Computed values

PBEsol predicts that Rh_4 on O-terminated TiN(111), O filling every site of the next N layer (lowest-energy geometry found, no chemical reaction with the support) (remark: the same calculation in r2SCAN+rVV10 missed its lab check; rests on an intact structure that is metastable against reacting with the surface; an idealized termination) has a binding energy per atom relative to isolated adatoms (positive = bound) of 0.58 eV, an energy cost of splitting off one atom as an isolated adatom of 1.16 eV, an E_form per atom (vs. bulk metal) of 2.81 eV, an E_bind per atom, free-atom reference (positive = stable) of 3.87 eV and an E_2 + E_2 − E_N (adsorbed clusters, N the total number of atoms) of 2.33 eV.